First-principles data

crystal & case & method & remark & result \\
\hline
amorphous GaZnO_x (Ga/Zn = 1/1) & O atom (of a hydroxyl; neighbours Ga at 1.85 Å (which has 4 O), Zn at 1.97 Å (4 O); H at 0.984 Å; 0.98 Å from the defect) at interstitial H (charge +1; as a hydroxyl; nearest metals Ga at 2.4 Å, Zn at 2.5 Å, Ga at 2.6 Å, Zn at 3.1 Å and Zn at 3.1 Å) & LAK with a full core hole on r2SCAN geometries & such values missed their lab check; a learned potential made the glass; includes a lasting rearrangement of the glass & shift of the onset of the O K-edge absorption (relative to the same atom without the defect) 1.21 eV; shift of the centroid of the O K-edge absorption (relative to the same atom without the defect) 0.97 eV \\
amorphous La$_2$Hf$_2$O$_7$ network & reaction La-O + HCl → La-Cl + H-O of one molecule with one La-O bond, at one 2.55 Å bond picked as typical, with the attacked La bonded to 8 O, and the leaving O to 2 Hf and 2 La at angles of 95°, 99° and 129° to the bond, before the molecule comes & r2SCAN+rVV10 & a learned potential made the glass & Bader charge of the attacked La 2.14 e; Bader charge of the leaving O -1.35 e \\